Computed values

According to DFT (r2SCAN), K2Sc2P2O (I4/mmm, tetragonal) has a dNN(Sc–O) of 2.15 Å, a dNN(Sc–P) of 2.76 Å and a dNN(K–O) of 2.98 Å.
According to r²SCAN+rVV10, Pb2PoI2 (R-3m, rhombohedral) has a dNN(Pb–I) of 3.24 Å and a dNN(Pb–Po) of 3.31 Å.
At the DFT (r2SCAN) level, Zr3Pd2Si4 (C2/m, monoclinic) shows a dNN(Pd–Si) of 2.35 Å and a dNN(Zr–Si) of 2.71 Å.
According to DFT (r2SCAN), Ta2NbRh (P4_2/mmc, tetragonal) has a dNN(Nb–Nb) of 2.55 Å, a dNN(Ta–Ta) of 2.57 Å and a dNN(Ta–Rh) of 2.86 Å.
At the r²SCAN+rVV10 level, ghiaraite (CaCl2·4H2O) shows a dNN(O–H) of 0.98 Å, a dNN(H–Cl) of 2.14 Å and a dNN(Ca–O) of 2.34 Å.
According to DFT (r2SCAN), CsSrHgF6 (Imma, orthorhombic) has a dNN(Hg–F) of 2.08 Å, a dNN(Sr–F) of 2.39 Å and a dNN(Cs–F) of 2.95 Å.
At the DFT (r2SCAN) level, CrMn3Ir12 (P4/mmm) shows a dNN(Cr–Ir) of 2.68 Å, a dNN(Ir–Ir) of 2.68 Å and a dNN(Mn–Ir) of 2.69 Å.
At the DFT (r2SCAN) level, Ni6ZnB2 (Immm) shows a dNN(B–B) of 1.81 Å, a dNN(Ni–B) of 1.99 Å and a dNN(Ni–Zn) of 2.33 Å.
At the DFT (r2SCAN) level, VFePt (Cmcm) shows a dNN(V–Fe) of 2.56 Å and a dNN(Fe–Pt) of 2.61 Å.
At the r²SCAN+rVV10 level, C16H16N2O3 (P-1) shows a dNN(H–N) of 1.02 Å, a dNN(C–H) of 1.08 Å, a dNN(C–O) of 1.24 Å, a dNN(C–N) of 1.33 Å and a dNN(C–C) of 1.36 Å.
According to r²SCAN+rVV10, Cs2GeBr5F (I4mm, tetragonal) has a dNN(Ge–F) of 1.79 Å, a dNN(Ge–Br) of 2.50 Å and a dNN(Cs–Br) of 3.71 Å.
According to r²SCAN+rVV10, Rb2YAcS4 (P2/m, monoclinic) has a dNN(Y–S) of 2.78 Å, a dNN(Ac–S) of 2.96 Å and a dNN(Rb–S) of 3.29 Å.
According to r²SCAN+U, MnVF5 (Immm, orthorhombic) has a dNN(V–F) of 1.92 Å and a dNN(Mn–F) of 2.00 Å.
At the DFT (r2SCAN) level, Ba2AgZn2Al (Ibam, orthorhombic) shows a dNN(Zn–Al) of 2.64 Å, a dNN(Ag–Zn) of 2.75 Å and a dNN(Ba–Zn) of 3.34 Å.
At the DFT (r2SCAN) level, Y2RhIrGa (Imm2, orthorhombic) shows a dNN(Ir–Ga) of 2.55 Å, a dNN(Rh–Ga) of 2.55 Å and a dNN(Y–Rh) of 2.92 Å.
According to r²SCAN+rVV10, C14H17N3O4 (P-1, triclinic) has a dNN(H–O) of 0.97 Å, a dNN(H–N) of 1.03 Å, a dNN(C–H) of 1.08 Å, a dNN(C–O) of 1.24 Å, a dNN(C–N) of 1.29 Å and a dNN(C–C) of 1.38 Å.
At the r²SCAN+U level, Ba4Pu3MoO12 (P-1, triclinic) shows a dNN(Mo–O) of 2.04 Å, a dNN(Pu–O) of 2.16 Å and a dNN(Ba–O) of 2.76 Å.
According to r²SCAN+rVV10, Sr2LaIn2Sb4 (C2/m, monoclinic) has a dNN(In–Sb) of 2.87 Å, a dNN(La–Sb) of 3.29 Å and a dNN(Sr–Sb) of 3.42 Å.
According to DFT (r2SCAN), Y2Pd5Ga5 (Pmmm) has a dNN(Pd–Ga) of 2.57 Å and a dNN(Y–Pd) of 2.89 Å.
At the r²SCAN+rVV10 level, C6H2O2Cl4·3H2O (P-1) shows a dNN(H–O) of 0.97 Å, a dNN(C–O) of 1.34 Å, a dNN(C–C) of 1.39 Å and a dNN(C–Cl) of 1.71 Å.
At the r²SCAN+U level, UMo2O8 (Pban, orthorhombic) shows a dNN(Mo–O) of 1.70 Å and a dNN(U–O) of 2.07 Å.
At the DFT (r2SCAN) level, SrPdTl2 (Cmcm, orthorhombic) shows a dNN(Pd–Tl) of 2.89 Å and a dNN(Sr–Pd) of 3.16 Å.
At the DFT (r2SCAN) level, Hf2IrCu (P4/mmm) shows a dNN(Hf–Cu) of 2.81 Å and a dNN(Hf–Ir) of 2.81 Å.
At the DFT (r2SCAN) level, ScTiCu4GaAl (P4/mmm, tetragonal) shows a dNN(Cu–Ga) of 2.59 Å, a dNN(Ti–Cu) of 2.59 Å, a dNN(Cu–Al) of 2.66 Å and a dNN(Sc–Cu) of 2.66 Å.
At the DFT (r2SCAN) level, PdPt2B2 (Cc) shows a dNN(Pt–B) of 2.13 Å and a dNN(Pd–B) of 2.18 Å.
At the DFT (r2SCAN) level, Sc3P (Cmcm) shows a dNN(Sc–P) of 2.70 Å.
At the r²SCAN+U level, NbVO4 (C2, monoclinic) shows a dNN(Nb–O) of 1.93 Å and a dNN(V–O) of 1.97 Å.
According to DFT (r2SCAN), Nb14IrPt (Cmmm) has a dNN(Nb–Ir) of 2.76 Å, a dNN(Nb–Nb) of 2.77 Å and a dNN(Nb–Pt) of 2.79 Å.
At the DFT (r2SCAN) level, Ba4MgSn3O12 (Im-3m) shows a dNN(Sn–O) of 2.03 Å, a dNN(Mg–O) of 2.11 Å and a dNN(Ba–O) of 2.93 Å.
According to DFT (r2SCAN), KCe2PaO6(O2) (P2/m) has a dNN(O–O) of 1.45 Å, a dNN(Ce–O) of 2.27 Å, a dNN(Pa–O) of 2.27 Å and a dNN(K–O) of 2.65 Å.
According to r²SCAN+rVV10, K2PuCl5 (Pnma, orthorhombic) has a dNN(Pu–Cl) of 2.74 Å and a dNN(K–Cl) of 3.12 Å.
At the DFT (r2SCAN) level, SrPd2Ge2 (P4/nmm) shows a dNN(Pd–Ge) of 2.53 Å and a dNN(Sr–Pd) of 3.34 Å.